| crystal | space group | functional | tuned share of exact exchange at short range [%] | spread of the Wannier function that it's tuned on [Å²] |
|---|---|---|---|---|
| CaMgZnAs2 | P3m1 | an optimally tuned hybrid (PBE-based) | 29.5 | 3.36 |
| K2CdSiS4 | I-42m | an optimally tuned hybrid (PBE-based) | 33.8 | 2.02 |
| RhNbO4 | I41md | an optimally tuned hybrid (PBE-based) | 13.7 | 1.21 |
| BaSrHg2O4 | R-3m | an optimally tuned hybrid (PBE-based) | 24.1 | 1.63 |
| Ag2SrSiS4 | I-42m | an optimally tuned hybrid (PBE-based) | 30.0 | 2.06 |
| LaAgO2 | R-3m | an optimally tuned hybrid (PBE-based) | 22.3 | 1.44 |
| RbAgS | P-6m2 | an optimally tuned hybrid (PBE-based) | 30.2 | 2.36 |
| Sr2InTaO6 | I4/m | an optimally tuned hybrid (PBE-based) | 24.9 | 1.19 |
| Sc2O2Se | P63/mmc | an optimally tuned hybrid (PBE-based) | 34.5 | 2.43 |
| ordered Li3Sb0.5As0.5 | I4_1/amd | an optimally tuned hybrid (PBE-based) | 32.2 | 3.91 |
| ordered Cs0.5K0.5H | R-3m | an optimally tuned hybrid (PBE-based) | 42.7 | 2.00 |
| Mg3PoSe2 | I-4m2 | an optimally tuned hybrid (PBE-based) | 42.4 | 3.04 |